crystal; symmetry; functional; result
Zr2Co2Al; Cmmm; r2SCAN; "mean atoms-in-molecules (AIM) charge on Zr 1.35 e; mean atoms-in-molecules (AIM) charge on Co -1.64 e; mean atoms-in-molecules (AIM) charge on Al 0.58 e"
Tl3Ce3TiS8; R-3m; r²SCAN+rVV10; "mean atoms-in-molecules (AIM) charge on Tl 0.63 e; mean atoms-in-molecules (AIM) charge on Ce 1.86 e; mean atoms-in-molecules (AIM) charge on Ti 1.89 e; mean atoms-in-molecules (AIM) charge on S -1.17 e"
c-hafnium oxide; -; r2SCAN; "mean atoms-in-molecules (AIM) charge on Hf 2.77 e; mean atoms-in-molecules (AIM) charge on O -1.39 e"
Ba3Ge2Sb2; Immm; r²SCAN+rVV10; "mean atoms-in-molecules (AIM) charge on Ba 1.24 e; mean atoms-in-molecules (AIM) charge on Ge -0.65 e; mean atoms-in-molecules (AIM) charge on Sb -1.21 e"
Na2CrSiO4(CO3); P2_1/m; r²SCAN+U; "mean atoms-in-molecules (AIM) charge on Na 0.90 e; mean atoms-in-molecules (AIM) charge on Cr 2.12 e; mean atoms-in-molecules (AIM) charge on Si 3.31 e; mean atoms-in-molecules (AIM) charge on C 2.38 e; mean atoms-in-molecules (AIM) charge on O -1.37 e"
Cs3Nb2Se11; P21/c; r²SCAN+rVV10; "mean atoms-in-molecules (AIM) charge on Cs 0.82 e; mean atoms-in-molecules (AIM) charge on Nb 1.72 e; mean atoms-in-molecules (AIM) charge on Se -0.54 e"
MgRhPt3; Cmcm; r2SCAN; "mean atoms-in-molecules (AIM) charge on Mg 1.65 e; mean atoms-in-molecules (AIM) charge on Rh -0.19 e; mean atoms-in-molecules (AIM) charge on Pt -0.49 e"
Y3GeN; Cmcm; r2SCAN; "mean atoms-in-molecules (AIM) charge on Y 1.42 e; mean atoms-in-molecules (AIM) charge on Ge -2.20 e; mean atoms-in-molecules (AIM) charge on N -2.06 e"
MnIr2Ga4; R-3m; r2SCAN; "mean atoms-in-molecules (AIM) charge on Mn 0.78 e; mean atoms-in-molecules (AIM) charge on Ir -1.50 e; mean atoms-in-molecules (AIM) charge on Ga 0.56 e"
C6H4Ag2N8; Pna2_1; r²SCAN+rVV10; "mean atoms-in-molecules (AIM) charge on Ag 0.65 e; mean atoms-in-molecules (AIM) charge on C 0.35 e; mean atoms-in-molecules (AIM) charge on N -0.47 e; mean atoms-in-molecules (AIM) charge on H 0.10 e"
W7Mo; R-3m; r2SCAN; "mean atoms-in-molecules (AIM) charge on W -0.02 e; mean atoms-in-molecules (AIM) charge on Mo 0.16 e"
CaAg2SnF8; P2/m; r2SCAN; "mean atoms-in-molecules (AIM) charge on Ag 0.81 e; mean atoms-in-molecules (AIM) charge on Ca 1.72 e; mean atoms-in-molecules (AIM) charge on Sn 2.82 e; mean atoms-in-molecules (AIM) charge on F -0.77 e"